Simulation summary

* CaMgTe4 (P21/c): LAK mh* (harmonic average over directions) 0.588 m0
* YSc3Ni4Sb4 (P-43m), at 12 GPa: r2SCAN meta-GGA mh* (harmonic average over directions) 0.315 m0
* Zn₄Sn₂SiGeN₈ (P1, #1), ε_biax = -3% in the (001) plane: r2SCAN meta-GGA mh* (harmonic average over directions) 0.515 m0
* SnGeSi₂O₈ (P2/m, #10): GGA-PBEsol mh* (harmonic average over directions) 1.312 m0, Hill-averaged shear modulus GH 145.5 GPa, Young's modulus E in the Hill approximation 366.9 GPa
* KO₃Br (R3m, #160), under +3% shear between [0001] and [112̄0]: r2SCAN meta-GGA mh* (harmonic average over directions) 1.432 m0, ΔE vs. the undeformed cell 0.984 meV per atom, shear stress component 0.559 GPa
* Sn₃Ge₅Se₇Te (Pm, #6): TASK mh* (harmonic average over directions) 0.369 m0
* Ca2NH (P-6m2), at 6 GPa: r2SCAN meta-GGA mh* (harmonic average over directions) 1.368 m0
* ordered Sc₀.₇₅In₀.₂₅N (Pm3̄m, #221): WC mh* (harmonic average over directions) 0.545 m0
* Ta₃SbO₁₀ (Pmm2, #25), uniaxially strained by +2.4% along [001]: GGA-PBEsol mh* (harmonic average over directions) 2.287 m0, ΔE vs. the undeformed cell 6.443 meV per atom, uniaxial normal stress (compression negative) 6.313 GPa
* marcasite-type osmium diantimonide, uniaxially strained by -1% along [100]: GLLB-SC mh* (harmonic average over directions) 0.371 m0
* CdZnSnO₄ (Pmc2₁, #26): GGA-PBEsol mh* (harmonic average over directions) 2.085 m0
* hematite (ferric oxide), (0001) biaxial strain, ε∥ = +4.5%, ε⊥ = 0: r2SCAN meta-GGA (remark: doubtful: the run may have ended in a false, metastable or unconverged electronic or spin state) mh* (harmonic average over directions) 1.812 m0, largest atomic spin magnetic moment 4.040 μB [measured: unstrained Fe2O3 (α, corundum, R-3c): ordered moment = 5 μB (for Fe, approximate, neutron diffraction)]
* InYO3 (P3m1): GGA-PBEsol (remark: doubtful) mh* (harmonic average over directions) 0.965 m0
* Mn2SeSO8 (Amm2): GGA-PBE mh* (harmonic average over directions) 1.185 m0, largest atomic spin magnetic moment 4.510 μB
* Ca₂MgZn₃O₆ (R3, #146), ε_biax = -1% in the (0001) plane: GGA-PBEsol mh* (harmonic average over directions) 2.233 m0
* CaMgOS (Cm): BLYP mh* (harmonic average over directions) 1.130 m0